Computed values

As1 Bi1 Cd1 Sr2 (Cmc2$_1$) by r2SCAN+rVV10 shifted to the HSE06 gap => refractive index at 589 nm (along a) 4.04, refractive index at 589 nm (along b) 4.13, refractive index at 589 nm (along c) 3.77
F6 Mo1 Sn1 (P-1) by r2SCAN+U shifted to the HSE06 gap => refractive index at 589 nm (nearly perpendicular to the bc plane) 1.75, refractive index at 589 nm (at 46° from c) 1.79, refractive index at 589 nm (at 44° from b) 1.92
Ca2 N8 Si5 (P2$_1$) by r2SCAN shifted to the HSE06 gap => refractive index at 589 nm (along b) 2.04, refractive index at 589 nm (at 29° from c) 2.05, refractive index at 589 nm (at 30° from a) 2.05
C6H12N2O4Pd (P-1) by r2SCAN+rVV10 shifted to the HSE06 gap => refractive index at 589 nm (at 41° from a) 1.63, refractive index at 589 nm (along c) 1.75, refractive index at 589 nm (at 39° from b) 1.86
plutonium trichloride (P6$_3$/m) by r2SCAN shifted to the HSE06 gap => refractive index at 589 nm (across c) 1.90, refractive index at 589 nm (along c) 1.97
Cl3 Cs2 F1 Pb1 (Immm) by r2SCAN shifted to the HSE06 gap+SOC => refractive index at 589 nm (along a) 1.73, refractive index at 589 nm (along b) 1.96, refractive index at 589 nm (along c) 1.83
Br3 Cl1 I3 Nb3 Se1 (P3m1) by r2SCAN+rVV10 shifted to the HSE06 gap => refractive index at 589 nm (across c) 3.14, refractive index at 589 nm (along c) 3.27
C$_{14}$H$_{12}$N$_6$S$_2$ (P-1) by r2SCAN+rVV10 shifted to the HSE06 gap => refractive index at 589 nm (at 42° from a) 1.75, refractive index at 589 nm (nearly perpendicular to the ac plane) 2.02, refractive index at 589 nm (at 48° from c) 2.37
Ge1 Np1 Se4 Tl2 (P2/m) by r2SCAN+rVV10 shifted to the HSE06 gap => refractive index at 589 nm (at 53° from c) 3.73, refractive index at 589 nm (along b) 3.98, refractive index at 589 nm (at 36° from a) 4.10
Br7 Li2 Mn2 (C2/m) by r2SCAN+U+rVV10 shifted to the HSE06 gap => refractive index at 589 nm (at 21° from a) 0.94, refractive index at 589 nm (at 15° from b) 1.35, refractive index at 589 nm (at 27° from c) 1.69
Ge1 Li4 O6 Sn1 (C2) by r2SCAN shifted to the HSE06 gap => refractive index at 589 nm (perpendicular to the ab plane) 1.79, refractive index at 589 nm (along a) 1.83, refractive index at 589 nm (along b) 1.83
Cs1 O2 P1 S1 (P2$_1$/c) by r2SCAN shifted to the HSE06 gap => refractive index at 589 nm (at 7° from a) 1.69, refractive index at 589 nm (along b) 1.71, refractive index at 589 nm (nearly perpendicular to the ab plane) 1.73
Cs2AcBiS4 (P2/m) by r2SCAN shifted to the HSE06 gap+SOC => refractive index at 589 nm (nearly perpendicular to the ab plane) 2.56, refractive index at 589 nm (at 4° from a) 2.74, refractive index at 589 nm (along b) 2.86
Cu1 Lu3 O6 (P-1) by r2SCAN shifted to the HSE06 gap => refractive index at 589 nm (at 33° from a) 2.06, refractive index at 589 nm (at 33° from c) 2.73, refractive index at 589 nm (at 27° from b) 2.76
Cl6 Co1 Mo1 Rb1 (C2) by r2SCAN+U+rVV10 shifted to the HSE06 gap => refractive index at 589 nm (along c) 1.79, refractive index at 589 nm (along a) 1.83, refractive index at 589 nm (along b) 1.83
I3 In2 K1 (I4/mmm) by r2SCAN+rVV10 shifted to the HSE06 gap => refractive index at 589 nm (across c) 2.96, refractive index at 589 nm (along c) 2.55
K2Li2HfSe4 (C2/m) by r2SCAN shifted to the HSE06 gap => refractive index at 589 nm (along c) 2.46, refractive index at 589 nm (perpendicular to the bc plane) 2.56, refractive index at 589 nm (along b) 2.95
K3Ca2OsO6 (C2/m) by r2SCAN shifted to the HSE06 gap => refractive index at 589 nm (nearly perpendicular to the ab plane) 1.94, refractive index at 589 nm (at 4° from a) 1.99, refractive index at 589 nm (along b) 2.00
F8 Gd2 Sr1 (C2/m) by r2SCAN shifted to the HSE06 gap => refractive index at 589 nm (at 29° from c) 1.52, refractive index at 589 nm (at 16° from a) 1.54, refractive index at 589 nm (along b) 1.54
Cs2CuMnBr6 (P4/nmm) by r2SCAN+U+rVV10 shifted to the HSE06 gap => refractive index at 589 nm (across c) 1.27, refractive index at 589 nm (along c) 1.61
PtTiS4 (P2/m) by r2SCAN+rVV10 shifted to the HSE06 gap => refractive index at 589 nm (along b) 2.50, refractive index at 589 nm (at 42° from c) 3.59, refractive index at 589 nm (at 41° from a) 3.74
Cs1 Mo2 Na3 O20 U4 (P-1) by r2SCAN shifted to the HSE06 gap => refractive index at 589 nm (at 11° from c) 1.98, refractive index at 589 nm (at 25° from a) 1.99, refractive index at 589 nm (at 31° from b) 2.00
F4 Fe1 Sn1 (C2/c) by r2SCAN+U shifted to the HSE06 gap => refractive index at 589 nm (perpendicular to the bc plane) 1.78, refractive index at 589 nm (along b) 1.82, refractive index at 589 nm (along c) 2.05
B1 La3 O9 W1 (P6$_3$) by r2SCAN shifted to the HSE06 gap => refractive index at 589 nm (across c) 2.05, refractive index at 589 nm (along c) 2.09